DFT results

According to GLLB-SC, Mo4SSeTe6 [Pm] has an orientationally averaged effective hole mass (harmonic average) of 1.550 m_e.

At the PBE+D3(BJ) level, MgZnI4 [P2/m] shows an orientationally averaged effective hole mass (harmonic average) of 0.656 m_e, a Voigt–Reuss–Hill shear modulus of 10.45 GPa, a Hill-averaged Young's modulus of 26.54 GPa and a polycrystalline Poisson's ratio ν (Hill average) of 0.270.

At the DFT-PBE level, SrAu2O4 [I41/a] (remark: doubtful) shows an orientationally averaged effective hole mass (harmonic average) of 2.545 m_e.

At the DFT-PBE level, orthorhombic CrVO4 [Cmcm] (-1.5% uniaxial strain along [001], other dimensions held) (remark: doubtful) shows an orientationally averaged effective hole mass (harmonic average) of 1.865 m_e.